Calculated properties

When the reaction Si2H6* → 2 SiH3* on Rh(211) precovered with 1.7 hfac per nm² (1.78 nm² cell, hfac: hexafluoroacetylacetonate) is calculated with harmonic transition-state theory on optB88-vdW//rev-vdW-DF2 (remark: the same calculation in rev-vdW-DF2 missed its lab check on clean surfaces' barriers; an adsorbed state may be short-lived; only a state on top of the layer, and a chemisorbed one may have been missed; it may split as it lands; the layer has a lower arrangement that the search missed; the layer rearranges into a higher form than its reference, and a lower one may exist; the search may have missed a lower arrangement of the layer; the path may rise further; only an estimate, as no saddle converged), the log10 of the forward rate constant in s⁻¹ (200 °C) is 8.4, the log10 of the forward rate constant in s⁻¹ (300 °C) is 9.0 and the log10 of the forward rate constant in s⁻¹ (400 °C) is 9.5.

When S_O-V_O in wurtzite zinc monoxide (charge +1, spin 1/2, about Cs symmetry, nucleus: Zn with 3 O at 1.91 to 1.94 Å, 3.51 Å from the atom with the most spin) is calculated with HSE06 (remark: this charge is never the stable one; the isotropic part lacks core polarization), the isotropic ⁶⁷Zn hyperfine coupling a is 13.8 MHz and the axial ⁶⁷Zn hyperfine coupling b (A∥ = a + 2b) is 2.42 MHz.

We ran PBE0-D3(BJ)/SMD//B3LYP-D4 on the aqueous cleavage of the Si-N bond of Si(NHSiH3)2(NH2)-NHSiH3 (a cluster model of silicon nitride) by F⁻ with NH4⁺ (3 further explicit waters, etchant at 1 mol/L, its parts already together, an alternative to the lowest path found, associative path) (remark: this method missed its lab check; ωB97M-V's Si-N barriers are far below those from measured etch rates) and found that its Gibbs energy barrier at 25 °C (largest rise from the reactants or any minimum reached first) is 49.7 kJ/mol.

When the reaction Si-Si + CH3OH → Si-OCH3 + H-Si of one molecule with one Si-Si bond in a-Si:H with C_H = 10 at.% (simulation cell: H12Si108) (at one typical 2.29 Å bond, attacked Si bonded to 2 H and 2 Si, leaving Si bonded to 4 Si at 101°, 103° and 132° to the bond) is calculated with r²SCAN+rVV10 (remark: barely checked against measurements; a learned potential made the glass; other bonds change too; probably about 0.2 eV too low, to judge by coupled cluster on molecules; the highest of 2 saddles; the attacked bond doesn't fully break; a higher saddle may lie on the way), the activation barrier (from the molecule's lowest state beside the bond) is 1.73 eV.

We ran PBEsol on r²SCAN geometries on Co solute in titanium disilicide [Cmcm] (Δμ_i ≤ 0 and vacancy E_f ≥ 0 as the only bounds on the rich limits, no limits from other compounds) (remark: the same calculation in r2SCAN missed its lab check; this route is in doubt) and found that its equilibrium activation energy of diffusion by Ti vacancies, from its most stable site (Ti-rich) is 10.46 eV and its equilibrium activation energy of diffusion by Ti vacancies, from its most stable site (Si-rich) is 5.67 eV.

We ran r²SCAN molecular dynamics on the recoil ejection of O from the surface of initially clean Cu(111) with 1.5 O atoms added per nm² (outermost surface O, 3-fold coordinated to Cu, kicked straight out along the normal, lateral cell area 0.66 nm², 0 K) (remark: not checked against measurements) and found that its outward kinetic energy left to the O once it has escaped (estimated after a recoil of 6.88 eV) is 2.07 eV.

We ran r2SCAN on an ordered substitutional alloy with S occupying 1/8 of the N sites in titanium(III) nitride [Fm-3m] (neutral Ti8N7S cell of symmetry Fm-3m, in tension along [100], other stresses relaxed) (remark: not checked against measurements; earlier instabilities weren't tested; the pure host has one before its peak) and found that its ideal tensile strength (first peak of the true stress) is 29.4 GPa, its engineering tensile strain at the peak stress is 15 % and its change in the ideal tensile strength from the pure host's is -7.8 %.

When the oxidation of the Ge–Si bond in the SiGe cluster model GeH3-SiH3 by H2SO5 in aqueous solution (3 more explicit waters, c(etchant) = 1 mol/L, etchant preassembled, oxidation in one step) is calculated with LC-ωPBE-D3(BJ)/SMD//B3LYP-D4 (remark: this method missed its lab check), the Gibbs energy of the reactant complex relative to the separated reactants (25 °C) is 28.4 kJ/mol, the Gibbs energy of the transition state relative to the separated reactants (Ge-O forms, Si-O forms, Ge-Si breaks, O-O breaks and 2 H transfers, 25 °C) is 145.5 kJ/mol and the Gibbs energy of the product complex relative to the separated reactants (25 °C) is -425.4 kJ/mol.